At the r2SCAN level, substitutional Tc on the Al site (TcAl) in sapphire (Al2O3) (in its lowest form at each charge) (remark: the supercell may bias an open shell's anisotropy; not checked against measurements) shows a linear strain dependence of the formation energy under in-plane biaxial tension on (001), defect charge -1, Fermi level pinned at the valence band edge of -320 meV/% and a formation energy change per unit tensile strain under [100] uniaxial stress, q = -1, E_F at the valence band maximum of -113 meV/%.